RPBE on rescaled rev-vdW-DF2 geometries gives Al/Ir-terminated IrAl(110) with one Ir atom 2.3 Å below the surface replaced by Sn (remark: the same calculation in rev-vdW-DF2 missed its lab check on pure metals) a ΔE<sub>sub</sub> for host + α-Sn(s) → Sn-substituted host + Ir(s) of 2.92 eV and an impurity segregation energy, E(this site) − E(same site type 4.4 Å deep) of -1.08 eV.

RPBE on rescaled rev-vdW-DF2 geometries predicts that the Si-terminated IrSi(011) slab with Br substituted at one Si site 1.5 Å below the surface (axes chosen so that b < a < c) (remark: the same calculation in rev-vdW-DF2 missed its lab check on pure metals; metastable, as the impurity lies over 1 eV lower away from the site) has a Br_Si defect formation energy with chemical potentials fixed by gas-phase HBr minus ½ H<sub>2</sub> for Br and the elemental solid for Si of 4.48 eV.

rev-vdW-DF2 predicts that substitutional Zn at a lattice site 4.5 Å below the stepped Rh(211) surface (remark: this method missed its lab check on pure metals) has a formation energy of substitutional Zn on the Rh site (referenced to the elemental solids) of -0.30 eV.

BEEF-vdW on rescaled rev-vdW-DF2 geometries gives W_Cu in CuAl<sub>2</sub>(001) (θ phase, Al-terminated, site depth 3.5 Å) (remark: the same calculation in rev-vdW-DF2 missed its lab check on pure metals) a formation energy of substitutional W on the Cu site (referenced to the elemental solids) of 1.79 eV.